Ta3V3C (space group Fd-3m) by DFT (PBEsol) → shear modulus 99 GPa, Young's modulus 260 GPa
Ba8Be24O31 (space group P-6) by DFT (r2SCAN) → formation energy -2.88 eV per atom
Ac2Zr2TaNbO12 (space group P2) by PBE0 → calculated band gap 6.00 eV
SnCs₂Sb₂ (space group Ibam) by r2SCAN+rVV10 → magnetic moment 0.00 μB per atom